Relaxed structures from a DFT study of Ta at the coincidence interface of Rh(111) with Ti-terminated TiN(111)

They can include metastable forms and reference structures, such as a clean host or a free molecule. Learned potentials proposed many of the starting structures, and made any amorphous part.

A periodic cell (N39Rh95TaTi52), relaxed in r2SCAN with the first 42 atoms held:
187
Lattice="10.7495 0 0 -5.3747 9.3093 0 5.3747 -3.1031 22.6404" pbc="T T T"
N -0.007 6.211 18.443
N 8.236 -2.382 18.465
N 11.131 -1.672 18.489
N 14.062 -0.972 18.465
N 6.213 -0.243 18.474
N 9.096 0.505 18.489
N 11.999 1.18 18.489
N 4.157 1.887 18.52
N 7.029 2.67 18.52
N 9.928 3.368 18.465
N 2.043 4.051 18.474
N 4.915 4.766 18.52
N 7.847 5.515 18.474
Ti 10.742 0.004 19.644
Ti 12.8 -2.107 19.669
Ti 4.987 -1.451 19.657
Ti 7.885 -0.723 19.669
Ti 2.906 0.68 19.663
Ti 5.868 1.402 19.665
Ti 8.7 2.19 19.663
Ti 11.541 2.843 19.669
Ti 3.639 3.527 19.665
Ti 6.594 4.395 19.665
Ti 9.505 5.058 19.657
Ti 1.61 5.716 19.657
Ti 4.495 6.453 19.663
Rh 3.951 -0.752 21.787
Rh 6.628 -0.761 21.791
Rh 9.431 -0.79 21.755
Rh 12.085 -0.733 21.755
Rh 8.003 1.464 21.804
Rh 10.709 1.537 21.755
Rh 2.626 1.647 21.804
Rh 9.418 3.81 21.787
Rh 1.387 3.95 21.791
Rh 8.087 6.134 21.791
Rh -0.007 6.211 21.763
Rh 5.473 6.212 21.804
Rh 2.733 6.264 21.787
Rh 5.28 1.582 21.918
Rh 6.732 3.795 21.918
Rh 4.089 3.946 21.918
Rh -0.028 1.539 1.421
Rh 8.064 1.533 1.405
Rh 2.662 1.557 1.406
Rh 5.389 1.554 1.409
Rh -1.392 3.873 1.435
Rh 1.301 3.858 1.433
Rh 4.017 3.866 1.402
Rh 6.702 3.9 1.402
Rh 2.709 6.178 1.446
Rh 5.383 6.225 1.409
Rh -2.695 6.256 1.437
Rh 1.382 8.514 1.436
Rh 4.049 8.52 1.422
Rh -4.035 8.562 1.423
Rh -1.335 8.575 1.441
Rh -0.005 6.213 1.475
Rh 1.339 0.786 3.615
Rh 4.033 0.793 3.611
Rh 6.716 0.777 3.61
Rh 9.396 0.772 3.615
Rh -0.021 3.099 3.616
Rh 2.667 3.11 3.582
Rh 5.37 3.104 3.605
Rh 8.055 3.108 3.584
Rh -1.358 5.434 3.622
Rh 1.34 5.421 3.622
Rh 4.037 5.42 3.616
Rh 6.713 5.433 3.613
Rh -2.687 7.778 3.621
Rh 0.004 7.752 3.599
Rh 2.696 7.75 3.622
Rh 5.379 7.76 3.615
Rh 2.688 0.001 5.807
Rh 5.385 0.016 5.803
Rh 8.073 0.006 5.804
Rh 10.748 0.006 5.817
Rh 1.341 2.318 5.798
Rh 4.036 2.318 5.809
Rh 6.708 2.328 5.817
Rh 9.396 2.333 5.8
Rh -0.012 4.648 5.797
Rh 2.68 4.635 5.793
Rh 5.362 4.653 5.806
Rh 8.044 4.659 5.792
Rh -1.346 6.992 5.787
Rh 1.345 6.982 5.787
Rh 4.025 6.977 5.813
Rh 6.707 6.989 5.808
Rh -0.001 6.209 7.937
Rh 4.066 -0.759 7.977
Rh 6.758 -0.766 7.972
Rh 9.412 -0.789 8.013
Rh 12.103 -0.761 8.013
Rh 2.706 1.541 8.005
Ta 5.398 1.558 8.033
Rh 8.058 1.568 8.004
Rh 10.736 1.553 8.014
Rh 1.331 3.839 7.972
Rh 4.027 3.852 7.993
Rh 6.689 3.894 7.993
Rh 9.359 3.899 7.977
Rh 2.682 6.166 7.983
Rh 5.357 6.188 8.012
Rh 8.035 6.235 7.975
Rh 1.287 5.37 10.135
Rh -1.362 5.517 10.136
Rh 0.089 7.736 10.147
Rh -0.104 3.101 10.246
Rh 6.809 0.745 10.284
Rh 9.412 0.738 10.304
Rh 1.317 0.795 10.311
Rh 4.106 0.761 10.278
Rh 2.646 3.046 10.271
Rh 5.374 3.122 10.305
Rh 8.026 3.179 10.27
Rh 3.983 5.369 10.274
Rh 6.701 5.504 10.279
Rh 2.745 7.671 10.26
Rh -2.639 7.845 10.257
Rh 5.409 7.779 10.297
Ti 4.865 -1.393 12.398
Ti 7.832 -0.678 12.407
Ti 10.739 0.004 12.416
Ti 2.841 0.734 12.406
Ti 5.738 1.466 12.404
Ti 8.683 2.116 12.391
Ti 0.86 2.867 12.394
Ti 3.74 3.604 12.416
Ti 6.612 4.267 12.416
Ti 9.511 4.928 12.392
Ti 1.716 5.792 12.396
Ti 4.567 6.473 12.392
Ti 7.407 7.132 12.399
N 0.44 4.553 13.539
N -1.673 6.65 13.541
N 1.201 7.432 13.543
N 9.485 -1.171 13.573
N 12.387 -0.493 13.573
N 4.521 0.252 13.587
N 7.419 0.981 13.592
N 10.352 1.682 13.57
N 2.495 2.393 13.597
N 5.365 3.111 13.617
N 8.261 3.803 13.588
N 3.313 5.27 13.589
N 6.18 5.952 13.598
Ti -0.011 6.212 14.745
Ti 11.142 -1.671 14.793
Ti 3.288 -0.959 14.778
Ti 6.185 -0.225 14.772
Ti 9.087 0.497 14.794
Ti 11.989 1.193 14.795
Ti 4.132 1.909 14.789
Ti 7.02 2.637 14.788
Ti 9.925 3.345 14.774
Ti 2.065 4.065 14.775
Ti 4.944 4.776 14.791
Ti 7.845 5.486 14.777
Ti 2.883 6.939 14.778
N 12.801 -2.152 16.027
N 4.95 -1.43 16.015
N 7.842 -0.7 16.025
N 10.741 0.005 16.031
N 2.89 0.711 16.036
N 5.783 1.44 16.047
N 8.681 2.163 16.035
N 11.578 2.869 16.026
N 3.713 3.582 16.047
N 6.603 4.302 16.047
N 9.505 5.017 16.015
N 1.644 5.737 16.015
N 4.528 6.451 16.036
Ti 6.601 -1.898 17.273
Ti 9.491 -1.181 17.268
Ti 12.394 -0.486 17.269
Ti 4.547 0.236 17.288
Ti 7.445 0.97 17.287
Ti 10.34 1.682 17.268
Ti 2.477 2.377 17.285
Ti 5.368 3.108 17.318
Ti 8.264 3.834 17.287
Ti 0.414 4.543 17.273
Ti 3.29 5.253 17.288
Ti 6.181 5.976 17.285
Ti 9.086 6.679 17.274

A periodic cell (N39Rh95TaTi52), relaxed in r2SCAN with the first 42 atoms held:
187
Lattice="10.7495 0 0 -5.3747 9.3093 0 5.3747 -3.1031 22.6404" pbc="T T T"
N -0.007 6.211 18.443
N 8.236 -2.382 18.465
N 11.131 -1.672 18.489
N 14.062 -0.972 18.465
N 6.213 -0.243 18.474
N 9.096 0.505 18.489
N 11.999 1.18 18.489
N 4.157 1.887 18.52
N 7.029 2.67 18.52
N 9.928 3.368 18.465
N 2.043 4.051 18.474
N 4.915 4.766 18.52
N 7.847 5.515 18.474
Ti 10.742 0.004 19.644
Ti 12.8 -2.107 19.669
Ti 4.987 -1.451 19.657
Ti 7.885 -0.723 19.669
Ti 2.906 0.68 19.663
Ti 5.868 1.402 19.665
Ti 8.7 2.19 19.663
Ti 11.541 2.843 19.669
Ti 3.639 3.527 19.665
Ti 6.594 4.395 19.665
Ti 9.505 5.058 19.657
Ti 1.61 5.716 19.657
Ti 4.495 6.453 19.663
Rh 3.951 -0.752 21.787
Rh 6.628 -0.761 21.791
Rh 9.431 -0.79 21.755
Rh 12.085 -0.733 21.755
Rh 8.003 1.464 21.804
Rh 10.709 1.537 21.755
Rh 2.626 1.647 21.804
Rh 9.418 3.81 21.787
Rh 1.387 3.95 21.791
Rh 8.087 6.134 21.791
Rh -0.007 6.211 21.763
Rh 5.473 6.212 21.804
Rh 2.733 6.264 21.787
Rh 5.28 1.582 21.918
Rh 6.732 3.795 21.918
Rh 4.089 3.946 21.918
Rh -0.028 1.541 1.418
Rh 8.064 1.534 1.408
Rh 2.663 1.56 1.413
Rh 5.389 1.553 1.402
Rh -1.388 3.878 1.44
Rh 1.3 3.862 1.435
Rh 4.015 3.867 1.401
Rh 6.703 3.899 1.399
Rh 2.707 6.179 1.446
Rh 5.382 6.227 1.409
Rh -2.691 6.258 1.432
Rh 1.38 8.515 1.438
Rh 4.048 8.522 1.423
Rh -4.035 8.566 1.419
Rh -1.33 8.576 1.442
Rh -0.002 6.213 1.481
Rh 1.337 0.788 3.61
Rh 4.03 0.797 3.611
Rh 6.715 0.78 3.613
Rh 9.4 0.775 3.616
Rh -0.035 3.107 3.591
Rh 2.682 3.105 3.611
Rh 5.384 3.117 3.575
Rh 8.043 3.105 3.61
Rh -1.359 5.438 3.623
Rh 1.343 5.421 3.628
Rh 4.038 5.422 3.616
Rh 6.715 5.439 3.609
Rh -2.69 7.767 3.592
Rh 0.003 7.772 3.628
Rh 2.699 7.751 3.621
Rh 5.381 7.764 3.616
Rh 2.686 0.015 5.81
Rh 5.386 0.013 5.8
Rh 8.074 0.014 5.809
Rh 10.746 0.004 5.812
Rh 1.342 2.314 5.807
Rh 4.022 2.319 5.815
Rh 6.714 2.342 5.797
Rh 9.402 2.338 5.799
Rh -0.013 4.648 5.787
Rh 2.68 4.639 5.801
Rh 5.364 4.653 5.8
Rh 8.044 4.67 5.804
Rh -1.356 7.001 5.787
Rh 1.348 6.982 5.797
Rh 4.033 6.98 5.812
Rh 6.709 6.997 5.799
Rh -0.002 6.212 7.939
Rh 6.754 -0.764 7.974
Rh 9.413 -0.788 8.012
Rh 12.097 -0.754 8.012
Rh 4.07 -0.747 7.976
Ta 2.698 1.542 8.046
Rh 5.397 1.563 7.993
Rh 8.054 1.576 8.01
Rh 10.726 1.556 8.01
Rh 1.326 3.846 7.973
Rh 4.021 3.854 7.99
Rh 6.689 3.894 7.994
Rh 9.369 3.904 7.978
Rh 2.684 6.163 7.983
Rh 5.36 6.192 8.012
Rh 8.037 6.245 7.971
Rh 1.28 5.378 10.147
Rh -1.36 5.526 10.135
Rh 0.089 7.738 10.15
Rh 2.741 7.676 10.246
Rh 9.405 0.74 10.306
Rh 1.297 0.792 10.306
Rh 4.132 0.761 10.278
Rh 6.794 0.765 10.278
Rh -0.095 3.106 10.257
Rh 2.632 3.074 10.285
Rh 5.369 3.107 10.302
Rh 8.032 3.182 10.258
Rh 3.985 5.373 10.273
Rh 6.702 5.508 10.265
Rh 5.403 7.78 10.309
Rh -2.635 7.858 10.26
Ti 4.869 -1.399 12.401
Ti 7.823 -0.671 12.395
Ti 10.733 -0.001 12.422
Ti 2.844 0.74 12.396
Ti 5.755 1.462 12.413
Ti 8.679 2.116 12.389
Ti 0.855 2.862 12.411
Ti 3.758 3.603 12.417
Ti 6.604 4.263 12.401
Ti 9.513 4.925 12.391
Ti 1.718 5.792 12.398
Ti 4.565 6.474 12.395
Ti 7.406 7.131 12.396
N 0.442 4.552 13.542
N -1.673 6.649 13.54
N 1.202 7.431 13.543
N 9.483 -1.17 13.572
N 12.387 -0.496 13.571
N 4.521 0.252 13.58
N 7.422 0.98 13.598
N 10.348 1.68 13.574
N 2.497 2.394 13.599
N 5.365 3.109 13.621
N 8.261 3.804 13.584
N 3.316 5.269 13.59
N 6.18 5.951 13.594
Ti -0.011 6.209 14.746
Ti 11.144 -1.673 14.794
Ti 3.288 -0.958 14.775
Ti 6.185 -0.226 14.775
Ti 9.085 0.497 14.792
Ti 11.992 1.19 14.794
Ti 4.13 1.906 14.79
Ti 7.022 2.641 14.789
Ti 9.924 3.344 14.777
Ti 2.069 4.066 14.775
Ti 4.946 4.777 14.791
Ti 7.843 5.485 14.773
Ti 2.881 6.942 14.777
N 12.802 -2.153 16.025
N 4.95 -1.43 16.015
N 7.842 -0.701 16.026
N 10.741 0.005 16.03
N 2.891 0.71 16.036
N 5.783 1.44 16.047
N 8.68 2.162 16.036
N 11.579 2.868 16.026
N 3.714 3.582 16.048
N 6.604 4.303 16.047
N 9.504 5.017 16.015
N 1.644 5.738 16.015
N 4.528 6.451 16.036
Ti 6.601 -1.899 17.274
Ti 9.491 -1.181 17.268
Ti 12.395 -0.487 17.269
Ti 4.547 0.236 17.289
Ti 7.445 0.97 17.285
Ti 10.34 1.682 17.269
Ti 2.476 2.378 17.285
Ti 5.367 3.108 17.317
Ti 8.264 3.835 17.286
Ti 0.414 4.543 17.274
Ti 3.29 5.254 17.288
Ti 6.181 5.975 17.285
Ti 9.086 6.679 17.272

A periodic cell (N39Rh95TaTi52), relaxed in r2SCAN with the first 42 atoms held:
187
Lattice="10.7495 0 0 -5.3747 9.3093 0 5.3747 -3.1031 22.6404" pbc="T T T"
N -0.007 6.211 18.443
N 8.236 -2.382 18.465
N 11.131 -1.672 18.489
N 14.062 -0.972 18.465
N 6.213 -0.243 18.474
N 9.096 0.505 18.489
N 11.999 1.18 18.489
N 4.157 1.887 18.52
N 7.029 2.67 18.52
N 9.928 3.368 18.465
N 2.043 4.051 18.474
N 4.915 4.766 18.52
N 7.847 5.515 18.474
Ti 10.742 0.004 19.644
Ti 12.8 -2.107 19.669
Ti 4.987 -1.451 19.657
Ti 7.885 -0.723 19.669
Ti 2.906 0.68 19.663
Ti 5.868 1.402 19.665
Ti 8.7 2.19 19.663
Ti 11.541 2.843 19.669
Ti 3.639 3.527 19.665
Ti 6.594 4.395 19.665
Ti 9.505 5.058 19.657
Ti 1.61 5.716 19.657
Ti 4.495 6.453 19.663
Rh 3.951 -0.752 21.787
Rh 6.628 -0.761 21.791
Rh 9.431 -0.79 21.755
Rh 12.085 -0.733 21.755
Rh 8.003 1.464 21.804
Rh 10.709 1.537 21.755
Rh 2.626 1.647 21.804
Rh 9.418 3.81 21.787
Rh 1.387 3.95 21.791
Rh 8.087 6.134 21.791
Rh -0.007 6.211 21.763
Rh 5.473 6.212 21.804
Rh 2.733 6.264 21.787
Rh 5.28 1.582 21.918
Rh 6.732 3.795 21.918
Rh 4.089 3.946 21.918
Rh -0.026 1.547 1.416
Rh 8.065 1.537 1.4
Rh 2.667 1.565 1.405
Rh 5.389 1.56 1.401
Rh -1.387 3.881 1.44
Rh 1.302 3.865 1.439
Rh 4.018 3.871 1.406
Rh 6.704 3.904 1.405
Rh 2.71 6.18 1.446
Rh 5.384 6.228 1.409
Rh -2.692 6.259 1.433
Rh 1.382 8.515 1.435
Rh 4.051 8.523 1.422
Rh -4.031 8.566 1.418
Rh -1.33 8.579 1.445
Rh -0.001 6.214 1.477
Rh 1.326 0.801 3.583
Rh 4.036 0.797 3.61
Rh 6.734 0.792 3.578
Rh 9.401 0.778 3.612
Rh -0.019 3.105 3.618
Rh 2.685 3.107 3.613
Rh 5.374 3.108 3.608
Rh 8.047 3.107 3.613
Rh -1.359 5.426 3.597
Rh 1.343 5.43 3.627
Rh 4.042 5.429 3.615
Rh 6.718 5.444 3.613
Rh -2.685 7.785 3.613
Rh 0.007 7.777 3.623
Rh 2.699 7.758 3.621
Rh 5.384 7.769 3.615
Rh 2.693 0.008 5.807
Rh 5.378 0.009 5.814
Rh 8.072 0.019 5.796
Rh 10.753 0.014 5.804
Rh 1.339 2.319 5.798
Rh 4.033 2.328 5.805
Rh 6.723 2.339 5.799
Rh 9.403 2.34 5.811
Rh 2.682 4.644 5.803
Rh -0.013 4.661 5.787
Rh 5.371 4.662 5.809
Rh 8.053 4.677 5.794
Rh -1.347 7.008 5.792
Rh 1.356 6.989 5.79
Rh 4.034 6.994 5.81
Rh 6.71 7.001 5.804
Rh 0.008 6.225 7.938
Rh 6.768 -0.758 7.964
Rh 9.419 -0.778 8.013
Rh 12.104 -0.751 8.009
Ta 4.071 -0.749 8.005
Rh 2.714 1.552 8.009
Rh 5.4 1.573 7.992
Rh 8.056 1.581 8.008
Rh 10.739 1.562 8.011
Rh 1.329 3.853 7.972
Rh 4.032 3.859 7.995
Rh 6.703 3.906 7.999
Rh 9.371 3.918 7.978
Rh 2.693 6.174 7.976
Rh 5.369 6.204 8.009
Rh 8.042 6.252 7.974
Rh 1.3 5.384 10.138
Rh -1.345 5.542 10.149
Rh -0.089 3.12 10.245
Rh 0.122 7.743 10.168
Rh 2.761 7.679 10.25
Rh 1.332 0.803 10.306
Rh 4.115 0.801 10.284
Rh 6.794 0.775 10.272
Rh 9.417 0.751 10.296
Rh 2.641 3.071 10.271
Rh 5.384 3.119 10.301
Rh 8.04 3.199 10.261
Rh 3.999 5.381 10.254
Rh 6.712 5.518 10.28
Rh 5.419 7.787 10.309
Rh -2.625 7.858 10.269
Ti 4.846 -1.388 12.411
Ti 7.821 -0.674 12.395
Ti 10.733 0 12.415
Ti 2.84 0.724 12.411
Ti 5.753 1.459 12.411
Ti 8.677 2.113 12.385
Ti 0.86 2.861 12.397
Ti 3.75 3.603 12.402
Ti 6.603 4.26 12.407
Ti 9.503 4.923 12.394
Ti 1.713 5.785 12.397
Ti 4.561 6.472 12.393
Ti 7.395 7.124 12.41
N 0.437 4.549 13.537
N -1.679 6.644 13.546
N 1.194 7.428 13.537
N 9.478 -1.172 13.569
N 12.38 -0.496 13.575
N 4.518 0.254 13.592
N 7.418 0.978 13.596
N 10.347 1.68 13.569
N 2.496 2.392 13.595
N 5.364 3.106 13.62
N 8.257 3.799 13.588
N 3.311 5.267 13.585
N 6.178 5.95 13.598
Ti -0.014 6.208 14.745
Ti 11.138 -1.672 14.793
Ti 3.285 -0.963 14.782
Ti 6.183 -0.23 14.774
Ti 9.085 0.495 14.79
Ti 11.987 1.19 14.795
Ti 4.13 1.907 14.791
Ti 7.021 2.637 14.79
Ti 9.924 3.341 14.773
Ti 2.067 4.063 14.772
Ti 4.942 4.776 14.787
Ti 7.84 5.481 14.779
Ti 2.878 6.94 14.776
N 12.798 -2.154 16.028
N 4.949 -1.432 16.017
N 7.841 -0.702 16.025
N 10.738 0.004 16.031
N 2.888 0.71 16.037
N 5.781 1.439 16.047
N 8.68 2.161 16.035
N 11.577 2.868 16.025
N 3.712 3.582 16.047
N 6.601 4.3 16.048
N 9.503 5.015 16.015
N 1.642 5.736 16.014
N 4.526 6.45 16.035
Ti 6.6 -1.899 17.274
Ti 9.489 -1.182 17.267
Ti 12.394 -0.486 17.269
Ti 4.546 0.236 17.288
Ti 7.444 0.969 17.285
Ti 10.338 1.682 17.268
Ti 2.475 2.378 17.286
Ti 5.367 3.108 17.317
Ti 8.264 3.834 17.287
Ti 0.414 4.542 17.273
Ti 3.289 5.253 17.288
Ti 6.18 5.975 17.285
Ti 9.085 6.679 17.275

A periodic cell (N39Rh95TaTi52), relaxed in r2SCAN with the first 42 atoms held:
187
Lattice="10.7495 0 0 -5.3747 9.3093 0 5.3747 -3.1031 22.6404" pbc="T T T"
N -0.007 6.211 18.443
N 8.236 -2.382 18.465
N 11.131 -1.672 18.489
N 14.062 -0.972 18.465
N 6.213 -0.243 18.474
N 9.096 0.505 18.489
N 11.999 1.18 18.489
N 4.157 1.887 18.52
N 7.029 2.67 18.52
N 9.928 3.368 18.465
N 2.043 4.051 18.474
N 4.915 4.766 18.52
N 7.847 5.515 18.474
Ti 10.742 0.004 19.644
Ti 12.8 -2.107 19.669
Ti 4.987 -1.451 19.657
Ti 7.885 -0.723 19.669
Ti 2.906 0.68 19.663
Ti 5.868 1.402 19.665
Ti 8.7 2.19 19.663
Ti 11.541 2.843 19.669
Ti 3.639 3.527 19.665
Ti 6.594 4.395 19.665
Ti 9.505 5.058 19.657
Ti 1.61 5.716 19.657
Ti 4.495 6.453 19.663
Rh 3.951 -0.752 21.787
Rh 6.628 -0.761 21.791
Rh 9.431 -0.79 21.755
Rh 12.085 -0.733 21.755
Rh 8.003 1.464 21.804
Rh 10.709 1.537 21.755
Rh 2.626 1.647 21.804
Rh 9.418 3.81 21.787
Rh 1.387 3.95 21.791
Rh 8.087 6.134 21.791
Rh -0.007 6.211 21.763
Rh 5.473 6.212 21.804
Rh 2.733 6.264 21.787
Rh 5.28 1.582 21.918
Rh 6.732 3.795 21.918
Rh 4.089 3.946 21.918
Rh -0.03 1.544 1.417
Rh 8.064 1.536 1.404
Rh 2.663 1.559 1.404
Rh 5.389 1.553 1.4
Rh -1.39 3.877 1.445
Rh 1.296 3.861 1.439
Rh 4.016 3.866 1.401
Rh 6.707 3.901 1.405
Rh 2.706 6.177 1.442
Rh 5.385 6.226 1.406
Rh -2.691 6.254 1.437
Rh 1.379 8.512 1.434
Rh 4.049 8.521 1.425
Rh -4.034 8.562 1.419
Rh -1.333 8.572 1.445
Rh -0.006 6.209 1.481
Rh 1.349 0.793 3.584
Rh 4.03 0.792 3.612
Rh 6.703 0.783 3.582
Rh 9.397 0.769 3.609
Rh -0.02 3.095 3.62
Rh 2.682 3.103 3.61
Rh 5.37 3.103 3.603
Rh 8.043 3.097 3.615
Rh -1.359 5.435 3.626
Rh 1.345 5.423 3.628
Rh 4.04 5.405 3.583
Rh 6.711 5.436 3.613
Rh 2.699 7.748 3.617
Rh -2.692 7.778 3.62
Rh 0.006 7.768 3.628
Rh 5.378 7.76 3.612
Rh 2.682 0.006 5.8
Rh 5.391 0.01 5.797
Rh 8.075 0.002 5.802
Rh 10.738 -0.001 5.815
Rh 1.337 2.308 5.799
Rh 4.03 2.32 5.81
Rh 6.715 2.329 5.798
Rh 9.399 2.328 5.805
Rh -0.007 4.645 5.795
Rh 2.689 4.639 5.793
Rh 5.359 4.657 5.8
Rh 8.04 4.662 5.803
Rh -1.351 6.998 5.796
Rh 1.352 6.979 5.794
Rh 4.028 6.989 5.816
Rh 6.703 6.993 5.805
Rh 0 6.203 7.937
Rh 4.067 -0.754 7.979
Rh 6.765 -0.777 7.975
Ta 9.415 -0.789 8.036
Rh 12.096 -0.765 8.015
Rh 2.7 1.542 8.006
Rh 5.399 1.559 7.996
Rh 8.056 1.567 8.01
Rh 10.725 1.551 8.012
Rh 1.33 3.843 7.972
Rh 4.027 3.856 7.995
Rh 6.696 3.887 7.997
Rh 9.364 3.895 7.977
Rh 2.683 6.159 7.98
Rh 5.359 6.193 8.01
Rh 8.037 6.235 7.97
Rh -1.362 5.507 10.129
Rh 0.078 7.722 10.144
Rh 1.278 5.362 10.151
Rh 6.791 0.744 10.277
Rh 1.302 0.785 10.308
Rh 4.111 0.757 10.262
Rh 9.401 0.754 10.302
Rh 2.631 3.046 10.262
Rh -0.106 3.104 10.255
Rh 5.376 3.1 10.288
Rh 8.029 3.17 10.273
Rh 3.988 5.37 10.272
Rh 6.71 5.496 10.276
Rh 2.717 7.649 10.27
Rh -2.634 7.84 10.256
Rh 5.434 7.761 10.32
Ti 4.87 -1.391 12.395
Ti 7.833 -0.658 12.413
Ti 10.741 0.001 12.425
Ti 2.85 0.733 12.387
Ti 5.748 1.462 12.402
Ti 8.681 2.127 12.404
Ti 0.861 2.865 12.398
Ti 3.748 3.602 12.399
Ti 6.601 4.264 12.405
Ti 9.511 4.929 12.393
Ti 1.709 5.788 12.409
Ti 4.555 6.47 12.405
Ti 7.41 7.129 12.405
N 0.441 4.552 13.542
N -1.671 6.652 13.54
N 1.203 7.435 13.541
N 9.485 -1.17 13.577
N 12.389 -0.495 13.572
N 4.521 0.254 13.585
N 7.421 0.985 13.599
N 10.352 1.683 13.571
N 2.498 2.392 13.593
N 5.364 3.108 13.616
N 8.26 3.805 13.587
N 3.313 5.266 13.589
N 6.179 5.951 13.596
Ti -0.011 6.214 14.746
Ti 11.143 -1.673 14.794
Ti 3.288 -0.959 14.776
Ti 6.186 -0.226 14.775
Ti 9.089 0.498 14.797
Ti 11.992 1.192 14.792
Ti 4.131 1.909 14.786
Ti 7.02 2.639 14.79
Ti 9.929 3.346 14.777
Ti 2.069 4.065 14.774
Ti 4.944 4.775 14.788
Ti 7.842 5.484 14.775
Ti 2.88 6.942 14.779
N 12.802 -2.152 16.025
N 4.95 -1.429 16.016
N 7.842 -0.7 16.027
N 10.742 0.005 16.032
N 2.891 0.711 16.035
N 5.782 1.441 16.047
N 8.681 2.163 16.036
N 11.58 2.868 16.026
N 3.714 3.581 16.046
N 6.603 4.302 16.047
N 9.504 5.017 16.015
N 1.643 5.737 16.015
N 4.528 6.451 16.037
Ti 6.601 -1.899 17.274
Ti 9.491 -1.181 17.268
Ti 12.395 -0.486 17.269
Ti 4.547 0.236 17.287
Ti 7.444 0.97 17.286
Ti 10.34 1.683 17.269
Ti 2.476 2.378 17.284
Ti 5.368 3.108 17.316
Ti 8.265 3.835 17.287
Ti 0.414 4.543 17.274
Ti 3.29 5.253 17.288
Ti 6.182 5.976 17.285
Ti 9.085 6.679 17.273
